Calculated properties

We ran r²SCAN+rVV10 with HSE06 band edges on the tetragonal tellurium dioxide (101)/hexagonal magnesium telluride (10-10) interface, fit 2 and found that its valence offset (film less substrate) is -1.82 eV and its conduction offset (film less substrate) is -0.805 eV.
When a cubic zinc aluminate (110)/cubic lead telluride (110) junction is calculated with r²SCAN+rVV10, the work of separation is 0.705 J/m², the shortest distance across is 2.29 Å and the interface dipole is 1.11 eV.